- monoclinic Ga₂O₃, pair made of a titanium substitutional on gallium and an interstitial hydrogen atom, charge +1, spin 1/2, on the Ga site with 6 O at a mean 2.00 Å, about C1 symmetry, nucleus: Ti with 6 O at 1.95 to 2.21 Å, part of the defect and with the most spin: r2SCAN on HSE06 geometries (remark: transition-metal guests' couplings missed their lab check; the orbital term is left out, and may be large; in a test radical the isotropic part was over 25% off the all-electron value) A_dip(⁴⁷Ti) (A∥ = A_iso + 2A_dip) 16.5 MHz
- diamond cubic Si [Fd-3m], interstitial Ti, charge 0, spin 1, about C3v symmetry, nucleus: Ti with 10 Si at 2.43 to 2.78 Å, part of the defect and with the most spin: HSE (remark: transition-metal guests' couplings missed their lab check; the ground state is unsure; the orbital term is left out, and may be large) A_dip(⁴⁷Ti) (A∥ = A_iso + 2A_dip) 1.65 MHz
- MgO, pair made of a gallium substitutional on magnesium and a titanium substitutional on magnesium, charge 0, spin 1/2, about C2v symmetry, nucleus: Ti with 6 O at 2.05 to 2.34 Å, part of the defect and with the most spin: PBEsol on HSE06 geometries (remark: transition-metal guests' couplings missed their lab check; this charge is never the stable one; the orbital term is left out, and may be large) A_dip(⁴⁷Ti) (A∥ = A_iso + 2A_dip) 14.2 MHz
- monoclinic ZrO₂, pair made of a silicon substitutional on zirconium and a titanium substitutional on zirconium, charge -1, spin 1/2, about C1 symmetry, nucleus: Ti with 7 O at 2.01 to 2.37 Å and 1 Si at 2.84 Å, part of the defect and with the most spin: PBEsol on HSE06 geometries (remark: transition-metal guests' couplings missed their lab check; the orbital term is left out, and may be large) A_dip(⁴⁷Ti) (A∥ = A_iso + 2A_dip) 13.6 MHz